According to the study of doping limits (r2SCAN, against HSE06's band edges), delafossite PrCuO<sub>2</sub> has a p-type doping limit above the valence-band top of 0.38 eV. According to r2SCAN meta-GGA, RbHf3N4 in R-3m has a share of the equilibrium shape on its main form of face of 61 %, an elongation of the equilibrium shape of 1, a sphericity of the equilibrium shape of 0.65 and a formation energy of a 5 nm particle of -1.518 eV per atom. At the r2SCAN meta-GGA level, InSnF<sub>5</sub> in No. 13 shows a volume of 15.4 Å³/atom. At the r2SCAN meta-GGA level, the (001) surface of Th3As5S in C2/m (remark: on (001), O next to Th, H to As and Th) shows a barrier to splitting adsorbed H2O in r2SCAN of 0.72 eV and a transition-state energy for splitting H2O in r2SCAN of -0.1 eV. According to r2SCAN meta-GGA, the (100) surface plane of Th<sub>2</sub>Hf<sub>3</sub> in No. 63 has a work function of 2.91 eV. At the r2SCAN+D4 level, LiGeSeS in No. 4 shows a density of 3.43 g/cm³. According to r2SCAN, harmonic, Ag<sub>3</sub>SbO<sub>4</sub> in No. 91 has a lowest optical phonon at Γ (negative if imaginary) by r2SCAN of -24 cm⁻¹, a highest phonon at Γ without the LO shift by r2SCAN of 632 cm⁻¹, a lowest phonon among the waves that double the cell (negative if imaginary) by r2SCAN of -18 cm⁻¹, a most imaginary phonon (negative, or 0 if there is none) by r2SCAN of -24 cm⁻¹ and a top of the phonon spectrum by r2SCAN of 635 cm⁻¹. At the r2SCAN meta-GGA level, Sc2WO6 in P212121 shows a bulk modulus of 172 GPa. According to r2SCAN+rVV10, the (11-20) surface of CaTb6PtI12 in R-3 has an adsorption energy of CO by the try's functional of -0.59 eV and a length of the adsorbed CO's bond of 1.128 Å. At the RPBE level, the (201) surface plane of FeAl<sub>2</sub>B<sub>2</sub> in No. 127 shows an adsorption energy of H by RPBE of -0.25 eV, an adsorption energy of OH by RPBE of -0.59 eV and an adsorption energy of H less that of OH by RPBE of 0.33 eV. At the DFT (PBEsol) level, Ti<sub>21</sub>N<sub>23</sub> in No. 123 shows a formation energy of -1.81 eV/atom. At the r2SCAN meta-GGA level, the (010) surface of CdSnN2 in Pna21 (remark: may be polar) shows a surface energy of 1.06 J/m2. At the r2SCAN meta-GGA level, the (312) surface plane of MnGa<sub>14</sub>SnAs<sub>16</sub> in No. 121 (remark: perhaps lowered by a distortion) shows a surface energy of 0.90 J/m2. According to r2SCAN meta-GGA, Lu<sub>3</sub>TaO<sub>7</sub> in No. 1 has a net magnetic moment of 0.00 μB/atom. According to a fit to the RPA's screening (on r2SCAN's bands), Sn<sub>3</sub>O<sub>4</sub>F<sub>4</sub> in No. 115 has an inverse range of the screening of 1.41 Å⁻¹. At the r2SCAN+D4 level, GaGeTe in P63mc shows a net magnetic moment of 0.00 μB/atom.